DFT results

Formula & System & Functional & Remark & Result \\
\hline
HfO2 (polar orthorhombic Pca2₁) doped with Sc on 6.25% of the cation sublattice and charge-balanced by vacancies on 1.56% of O sites & stress-free, Hf30Sc2O63 SQS supercell, one configuration & r2SCAN+rVV10 & - & ⟨ε^S⟩, static relative permittivity 20.8; static dielectric constant along the long a axis at fixed strain 18.5; static relative permittivity εr along the b axis at constant strain 22.1; ε33^S (static, polar axis c) 21.7 \\
rutile TiO2 with 1 B for Ti and 1 Ta for Ti in 8 formula units & lowest arrangement found, stress-free, space group P1, the ideal rutile cell's axes a ≤ b, single domain at 0 K and fixed strain & GGA-PBEsol & the same calculation in r2SCAN+rVV10 missed its lab check; the cell is polar, so this may be a frozen ferroelectric's response; undoped rutile TiO2 comes out much too soft & mean static dielectric constant ε0 78.9; static dielectric tensor component εaa 66.4; static permittivity in the b direction 97.1; total (ionic + electronic) dielectric constant in the c direction 73.4 \\